formula & space group & case & theory & result \\
\hline
Ga3InNi4La2 & No. 115 & neutral Ga_{La}, 30 atoms/cell & HISS & density of states within about 0.4 eV of the Fermi energy 0.479 states/eV per atom \\
Nb4Pt & Fmmm & neutral Nb-on-Pt antisite, 35-atom cell, Nb-rich & PBEsol & formation energy E_f -0.1 eV \\
AlZn2Sr4Si5 & No. 187 & - & TASK & density of states within about 0.4 eV of the Fermi energy 0.290 states/eV per atom \\
AlCu2Rh2Ti3 & No. 25 & - & r2SCAN & density of states within about 0.4 eV of the Fermi energy 0.831 states/eV per atom \\
(110) ZnRh3Nb2 surface & No. 123 & 6.1 Å thick film & r2SCAN & surface energy 2.3 J/m² \\
W3Rh5 & Amm2 & neutral Rh vacancy (site 3 of 3), 32-atom cell & HSE06 & density of states within about 0.4 eV of the Fermi energy 0.606 states/eV per atom \\
(010) Zr3S surface & No. 63 & 10.0 Å thick film & r2SCAN & average nearest-neighbor distance ⟨d_NN⟩ 2.710 angstrom; extent of the slab's atomic coordinates along the surface normal 8.646 angstrom; min. internuclear distance 2.650 angstrom \\
RbO2 (rubidium hyperoxide) & No. 15 & (010)-oriented surface, 6.8 Å thick film & r²SCAN+D3(BJ) & surface energy 0.3 J/m² \\
Au2CaSiSe4 & No. 23 & - & PBEsol+D3(BJ) & volume per atom 23 Å³ per atom \\
Ag2MgGeS4 & No. 82 & P_{S}, substitution level 1/16 & r2SCAN & total spin magnetic moment of the cell 1 μ_B; maximum atom-resolved spin moment 0.294 μ_B \\
La2Rh2Pd & P4/mbm & (101) surface, 3.4 Å film & PET-OMat-S (machine-learned potential) & surface energy 0.8 J/m² \\
Y2RhSi2 & P4/mbm & (100) surface, 6.5 Å film & r2SCAN & density of states within about 0.2 eV of the Fermi energy 0.808 states/eV per atom \\